r2SCAN+rVV10 predicts that the reaction Hf-O + H2O → Hf-OH + H-O of one molecule with one Hf-O bond in vitreous HfSiO4 (after reaction at one 2.1 Å bond chosen for a low-lying TS, a site with 5 O neighbors on the attacked Hf and 3 Hf on the leaving O, at 97° and 108° to the bond) (remark: a learned potential made the glass; the attacked bond doesn't fully break) has a distance from the attacked Hf to the leaving O of 2.60 Å, a distance from the attacked Hf to the molecule's O of 1.98 Å, a distance from the molecule's O to the transferred H of 1.65 Å and a distance from the leaving O to the transferred H of 1.00 Å. r2SCAN+rVV10 gives the reaction Hf-O + NH3 → Hf-NH2 + H-O of one molecule with one Hf-O bond in amorphous HfO2 (at one 2.25 Å bond picked as typical, with the attacked Hf bonded to 6 O, and the leaving O to 3 Hf at angles of 106° and 140° to the bond, in the product) (remark: a learned potential made the glass; other bonds change too; the attacked bond doesn't fully break) a distance from the attacked Hf to the leaving O of 2.41 Å, a distance from the attacked Hf to the molecule's N of 2.29 Å, a distance from the molecule's N to the transferred H of 4.05 Å and a distance from the leaving O to the transferred H of 0.98 Å.